Computed values

hydroxylated α-cristobalite SiO2(101) with 4.9 single silanols per nm², reaction O-H* + SiH2(NHtBu)2 → O-SiH2(NHtBu)* + tBuNH2 (first ligand exchange), A = 1.63 nm² per surface cell | transition-state theory on rev-vdW-DF2//r2SCAN+rVV10 (remark: r2SCAN+rVV10 missed its lab check on barriers) | log10 of the rate constant of crossing the barrier in s⁻¹ (from the adsorbed state, 100 °C) 7.7 | log10 of the rate constant of crossing the barrier in s⁻¹ (from the adsorbed state, 200 °C) 8.7 | log10 of the rate constant of crossing the barrier in s⁻¹ (from the adsorbed state, 300 °C) 9.3 | log10 of the rate constant of crossing the barrier in s⁻¹ (from the adsorbed state, 400 °C) 9.8
otherwise saturated Cl/Si(001)-(2×1) surface, reaction AsH2C(CH3)3(g) → AsHC(CH3)3* + H* (dissociative adsorption) at the two atoms of one dimer (bare Si and bare Si), in-plane supercell area of 2.36 nm² | transition-state theory on r2SCAN+rVV10 (remark: this method missed its lab check on barriers) | log10 of the rate constant of crossing the barrier in s⁻¹ (from the adsorbed state, 400 °C) 8.4 | log10 of the rate constant of crossing the barrier in s⁻¹ (from the adsorbed state, 600 °C) 9.5 | log10 of the rate constant of crossing the barrier in s⁻¹ (from the adsorbed state, 800 °C) 10.2 | log10 of the rate constant of crossing the barrier in s⁻¹ (from the adsorbed state, 1000 °C) 10.6
otherwise H-saturated Si(001)(2×1), reaction Si2H5* + H* → SiH2* + SiH4(g) (elimination from an adsorbed fragment; the group's SiH3 leaves with the other site's H) at neighbouring atoms of two dimers in one row (Ge-Si2H5 and Ge-H), A = 2.36 nm² per surface cell | transition-state theory on HSE06-D3(BJ)//r2SCAN+rVV10 (remark: not checked against measurements) | log10 of the rate constant of crossing the barrier in s⁻¹ (400 °C) -3.2 | log10 of the rate constant of crossing the barrier in s⁻¹ (600 °C) 0.7 | log10 of the rate constant of crossing the barrier in s⁻¹ (800 °C) 3.2 | log10 of the rate constant of crossing the barrier in s⁻¹ (1000 °C) 4.9